{"compound": "O-deficient site (V_O) with 2 H added, close to the a-ZrO₂/a-Al₂O₃ interface", "system": "0.1 Å from interface 1 on the amorphous Al₂O₃ side", "method": "r²SCAN", "remark": "one site in one model; the passivant doesn't stay bonded at the defect; the defect moves or rebonds away from this site; its depth differs with its charge; the same calculation in HSE06 missed its lab check", "+4/0 CTL referenced to the VBM of amorphous ZrO₂ [eV]": 2.67}
{"compound": "a-ZrO₂/a-SiO₂ interface with a nearby oxygen vacancy", "system": "at a depth of 5.6 Å in amorphous SiO₂ from interface 2, 2-fold coordinated by Si", "method": "TASK", "remark": "one site in one model; a metastable level in HSE06; includes a wider rearrangement of the stack; the same calculation in HSE06 missed its lab check", "+1/0 CTL referenced to the VBM of amorphous ZrO₂ [eV]": 2.18}